Calculated properties

Within PET-OMat-S (machine-learned potential), a neutral Mg vacancy (site 3 of 3) in CaMg6Cu6 (C2/m) (26-atom cell, from the pure elements) is found to have a defect formation energy of 0.93 eV.